Calculated properties

| formula | symmetry | system | theory | remark | result |
|---|---|---|---|---|---|
| GaS2 | #2 | - | rVV10 | doubtful: it relaxed to a cell whose proportions differ from the given one's by over 8% | volume 23 Å³ per atom |
| Ag2TlAlS4 | #82 | - | PBEsol+D3(BJ) | doubtful: it includes the strain energy of another functional's geometry | formation energy -0.5 eV per atom |
| K2NaGaI4 | P2/m | neutral Ga-on-I antisite (next to 2 Ga, 3 K and 1 Na), 32-atom cell | DSH | doubtful | calculated widest gap in the density of states around E_F 1.665 eV |
| (010)-oriented Y2LuScO6 surface | #14 | slab thickness = 10.9 Å | PBEsol | - | ionisation energy 5.5 eV |
| (010)-oriented Au2Ag6Sb surface | #71 | slab thickness = 4.3 Å | WC | - | density of states within about 0.2 eV of the Fermi energy 0.338 states/eV per atom |
| PtNiAgAl3 | P3m1 | neutral Pt vacancy, 24-atom cell, from the pure elements | PBEsol | - | defect formation energy 1.3 eV |
| Nb2W3MoC6 | Pmm2 | - | r2SCAN+SOC | - | density of states within about 0.4 eV of the Fermi energy 0.434 states/eV per atom |
| ZrTa5Ru8Ga2 | #10 | - | PET-MAD-S 1.6 (machine-learned potential) | doubtful | excess enthalpy over a mechanical mixture of R-3m Zr3Ru4Ga and R-3m Ta3Ru4Ga -11.88 meV/atom |
| Pd5O8 | #216 | - | LDA | doubtful: the gap is so narrow that the bands may be inverted | harmonic mean of the directional hole effective masses 2.671 m0 |
| CdPbAsSb | #9 | - | r²SCAN | - | volume 33 Å³ per atom |
| RbAlS2 | Ama2 | P substituting for S (5-fold site), 1 in 16 | LDA | - | cell spin magnetic moment 1.002 μ_B; max. atomic spin moment m_s 0.292 μ_B |
| NbBC | #187 | - | PET-OMAD-S (machine-learned potential) | - | θ_D^el 777.0 K |
| (101)-oriented Fe3Pt2Ni surface | #123 | slab thickness = 10.3 Å | r²SCAN | - | density of states within about 0.2 eV of the Fermi energy 0.611 states/eV per atom; spin polarization near the Fermi level -46.56 %; max. atomic spin moment m_s 3.308 μ_B |
| MgCdSeTe | Cc | (010) surface, 8.8 Å film | TM | - | ionisation energy 5.8 eV |
| (101)-oriented Ta4FeZn surface | #124 | slab thickness = 3.9 Å | HSE12 | - | calculated band gap E_g 0.0 eV |
| Si2CN4 | #7 | Mg_Si, on 1 of 8 sublattice sites | SevenNet-l3i5 (machine-learned potential) | - | substitution energy E_sub 3.7 eV |